DFT results

r2SCAN+rVV10 predicts that Sn3TeI2Br2 (space group P-3m1) has a density of 5.20 g/cc, a decomposition energy (negative if stable) of 42 meV atom⁻¹ and an E_coh of 2.89 eV atom⁻¹. r2SCAN gives GeNF (space group P213) a density of 5.12 g/cc and an E_coh of 4.27 eV atom⁻¹. PBE gives Ca2Se (space group R-3m) a density of 2.69 g/cc, a decomposition energy (negative if stable) of 67 meV atom⁻¹, an E_coh of 3.43 eV atom⁻¹ and an electronic DOS g(EF) of 0.40 per eV per atom. r2SCAN+rVV10 gives LiCl2 (space group P42/mnm) a density of 1.92 g/cc and an E_coh of 2.56 eV atom⁻¹. r2SCAN+rVV10 gives Ca2ZnN2 (space group I4/mmm) a density of 3.65 g/cc, a decomposition energy (negative if stable) of -113 meV atom⁻¹ and an E_coh of 4.05 eV atom⁻¹. In experiments on InCuS2 (chalcopyrite, I-42d), the density is 4.75 g/cm³. r2SCAN+rVV10 predicts that CuAu-type InCuS2 has a density of 4.81 g/cc and an E_coh of 3.87 eV atom⁻¹. r2SCAN predicts that Th2MgCu2P4 (space group R-3m) has a density of 6.76 g/cc and an E_coh of 4.91 eV atom⁻¹. r2SCAN predicts that Cd3Lu (space group Cmcm) has a density of 9.47 g/cc, a decomposition energy (negative if stable) of -24 meV atom⁻¹, an E_coh of 2.14 eV atom⁻¹ and an electronic DOS g(EF) of 0.38 per eV per atom. r2SCAN predicts that YRhSi2 (space group Cmcm) has a density of 5.83 g/cc, a decomposition energy (negative if stable) of 30 meV atom⁻¹, an E_coh of 5.71 eV atom⁻¹ and an electronic DOS g(EF) of 0.42 per eV per atom. r2SCAN predicts that Pd2Ti5Ca (space group P4/mmm) has a density of 5.63 g/cc, a decomposition energy (negative if stable) of 74 meV atom⁻¹, an E_coh of 4.49 eV atom⁻¹ and an electronic DOS g(EF) of 0.92 per eV per atom. r2SCAN gives RaSr2Ca (space group Fm-3m) a density of 3.30 g/cc, an E_coh of 1.75 eV atom⁻¹ and an electronic DOS g(EF) of 0.931 per eV per atom. r2SCAN gives Nb3YLa2O12 (space group C2/c) a density of 5.76 g/cc, a decomposition energy (negative if stable) of 10 meV atom⁻¹ and an E_coh of 7.06 eV atom⁻¹. r2SCAN predicts that W2Ta (space group P-3m1) has a density of 18.45 g/cc, a decomposition energy (negative if stable) of 34 meV atom⁻¹, an E_coh of 8.05 eV atom⁻¹ and an electronic DOS g(EF) of 0.40 per eV per atom. r2SCAN gives ZnTb2BaO5 (space group Pnma) a density of 7.94 g/cc and a decomposition energy (negative if stable) of -18 meV atom⁻¹. r2SCAN gives B2 ScMg (space group Pm-3m) a density of 2.47 g/cc, a decomposition energy (negative if stable) of -3 meV atom⁻¹, an E_coh of 2.91 eV atom⁻¹ and an electronic DOS g(EF) of 1.01 per eV per atom. r2SCAN+rVV10 predicts that CeLiON (space group P4/nmm) has a density of 4.63 g/cc, a decomposition energy (negative if stable) of 153 meV atom⁻¹ and an E_coh of 5.43 eV atom⁻¹. r2SCAN gives CaP5 (space group P-1) a density of 2.55 g/cc, an E_coh of 3.57 eV atom⁻¹ and an electronic DOS g(EF) of 0.184 per eV per atom. r2SCAN gives CaGeH (space group P4/nmm) a density of 3.67 g/cc, a decomposition energy (negative if stable) of 92 meV atom⁻¹, an E_coh of 3.29 eV atom⁻¹ and an electronic DOS g(EF) of 0.17 per eV per atom. r2SCAN+rVV10 predicts that ZrPtSn (space group F-43m) has a density of 10.47 g/cc, a decomposition energy (negative if stable) of -252 meV atom⁻¹ and an E_coh of 6.34 eV atom⁻¹. Experimentally, Y2Si2O7 (C2/m) has a density of 4.02 g/cm³ (β, theoretical (X-ray) density). r2SCAN predicts that beta-Y2Si2O7 (space group C2/m) has a density of 4.01 g/cc, a decomposition energy (negative if stable) of -23 meV atom⁻¹ and an E_coh of 6.91 eV atom⁻¹. PBEsol predicts that CaMgPd2H6 (space group Fm-3m) has a density of 4.98 g/cc and an electronic DOS g(EF) of 0.11 per eV per atom. Experiment gives AgNO3 (Pbca) a density of 4.352 g/cm³ (292 K). r2SCAN+rVV10 predicts that AgNO3 (space group R3c) has a density of 4.70 g/cc and an E_coh of 3.64 eV atom⁻¹. r2SCAN+rVV10 predicts that LaRa2I2Br5 (space group P21/m) has a density of 5.67 g/cc, a decomposition energy (negative if stable) of 41 meV atom⁻¹ and an E_coh of 4.07 eV atom⁻¹. PBEsol gives Tl3Sr (space group Fm-3m) a density of 9.90 g/cc and an electronic DOS g(EF) of 0.41 per eV per atom. r2SCAN+rVV10 gives SrAs (space group P63/mmc) a density of 4.49 g/cc, a decomposition energy (negative if stable) of 54 meV atom⁻¹, an E_coh of 3.75 eV atom⁻¹ and an electronic DOS g(EF) of 0.18 per eV per atom. r2SCAN+rVV10 predicts that Pb2MgAs2 (space group R-3m) has a density of 7.46 g/cc, a decomposition energy (negative if stable) of 46 meV atom⁻¹, an E_coh of 3.11 eV atom⁻¹ and an electronic DOS g(EF) of 0.16 per eV per atom. r2SCAN+rVV10 gives SnCl3 (space group P31c) a density of 3.25 g/cc, a decomposition energy (negative if stable) of -2 meV atom⁻¹ and an E_coh of 3.05 eV atom⁻¹. r2SCAN gives RhNaH3 (space group Cmcm) a density of 4.67 g/cc, a decomposition energy (negative if stable) of 80 meV atom⁻¹, an E_coh of 2.96 eV atom⁻¹ and an electronic DOS g(EF) of 0.14 per eV per atom. r2SCAN+rVV10 predicts that Na2LiAlF6 (space group Pnma) has a density of 2.85 g/cc and an E_coh of 4.71 eV atom⁻¹. r2SCAN predicts that Pt2Pd4TiHf (space group I4/mmm) has a density of 14.06 g/cc, an E_coh of 5.72 eV atom⁻¹ and an electronic DOS g(EF) of 0.195 per eV per atom. r2SCAN gives CaGeN2 (space group Pna21) a density of 4.31 g/cc, a decomposition energy (negative if stable) of 9 meV atom⁻¹ and an E_coh of 4.68 eV atom⁻¹. r2SCAN predicts that Pd5TlAs (space group P4/mmm) has a density of 11.66 g/cc, a decomposition energy (negative if stable) of -56 meV atom⁻¹, an E_coh of 4.01 eV atom⁻¹ and an electronic DOS g(EF) of 0.15 per eV per atom.